When IrIn2 (space group Fm-3m) is calculated with sX-LDA, the calculated energy band gap is 0.00 eV.
We ran DFT-HSE06 on Al4In2N3P3 (space group No. 156) (remark: doubtful: it includes the strain energy of another functional's geometry) and found that its formation enthalpy is -0.45 eV/atom.
We ran DFT-HSE06 on Cd2SrK2Te4 (space group No. 12) (biaxially strained by -1.6% in the (010) plane) and found that its lattice constant a is 17.31 Å, its b lattice parameter is 4.664 Å, its lattice constant c is 8.592 Å, its D_calc is 4.596 g/cm^3, its mean nearest-neighbour distance is 3.053 Å and its minimum first-shell distance around Te is 2.764 Å.
When AuRhTa (space group No. 107) is calculated with DFT-r2SCAN, the mean atomic volume is 16.3 Å^3/atom.